Simulation summary

diamond cubic Si in Fd-3m, interstitial Cd, charge +1, spin 1/2, about Td symmetry, nucleus: Si with 4 Si at 2.35 to 2.36 Å, 4.72 Å from the atom with the most spin, mean of 4 alike | r2SCAN on HSE06 geometries (remark: this charge is never the stable one; probably depends on the cell's size; the isotropic part lacks core polarization) | isotropic ²⁹Si hyperfine coupling a -19.0 MHz | axial ²⁹Si hyperfine coupling b (A∥ = a + 2b) -0.37 MHz